Computed values

Calculations on atomic oxygen on a +6.5% strained Ag(111) surface with r²SCAN (VASP, four layers) yield an O adatom adsorption energy (1/4 ML) of -0.86 eV and a change in surface work function upon adsorption of 1/4 ML of 0.99 eV.
Calculations on O adsorbed on monolayer Tc on Rh/Re(0001) with r²SCAN (VASP, free layers: 2, k points: 12, layers: 4) yield an O adatom adsorption energy (1/4 ML) of -4.10 eV and a change in surface work function upon adsorption of 1/4 ML of -0.06 eV.
Calculations on atomic oxygen on the Ru monolayer supported on Rh(111) at a strain of +0.7% with the mean of r²SCAN and BEEF-vdW yield an O adatom adsorption energy (1/4 ML) of -2.91 eV, a ΔE_ads(O, 1/4 → 1/2 ML) of -2.39 eV, an adsorption energy of oxygen on increasing the coverage from 1/2 to 1 ML of -1.80 eV, a change in surface work function upon adsorption of 1/4 ML of 0.20 eV, a ν⊥(O) at 1/4 ML of 486 1/cm and an energy to exchange the top two layers with adsorbed oxygen of 0.11 eV atom⁻¹.
Calculations on atomic oxygen on a +2% strained Re(0001) surface with r²SCAN (VASP) yield an O adatom adsorption energy (1/4 ML) of -3.90 eV and a ΔE_ads(O, 1/4 → 1/2 ML) of -3.84 eV.
Calculations on oxygen adsorbed on a Ni bilayer on Cu(111) at a strain of +2% with RPA (VASP) yield an O adatom adsorption energy (1/4 ML) of -2.18 eV.
With HSE06 (our DFT code, free layers: 3, k points: 12, layers: 6), we obtain for oxygen on Tc(0001) at -2% strain an O adatom adsorption energy (1/4 ML) of -3.64 eV, a ΔE_ads(O, 1/4 → 1/2 ML) of -3.29 eV and a change in surface work function upon adsorption of 1/4 ML of 0.42 eV.
With the mean of r²SCAN and BEEF-vdW, we obtain for atomic oxygen on the Os monolayer supported on Ir(111) at a strain of +8% an O adatom adsorption energy (1/4 ML) of -3.54 eV, a ΔE_ads(O, 1/4 → 1/2 ML) of -2.55 eV and an energy to exchange the top two layers with adsorbed oxygen of 0.008 eV atom⁻¹.
With the mean of r²SCAN and BEEF-vdW, we obtain for O adsorbed on monolayer Pd on Rh(111) an O adatom adsorption energy (1/4 ML) of -0.98 eV, a ΔE_ads(O, 1/4 → 1/2 ML) of -0.26 eV, an adsorption energy of oxygen on increasing the coverage from 1/2 to 1 ML of 1.03 eV, a change in surface work function upon adsorption of 1/4 ML of 0.86 eV, a ν⊥(O) at 1/4 ML of 460 1/cm and an energy to exchange the top two layers with adsorbed oxygen of -0.15 eV atom⁻¹.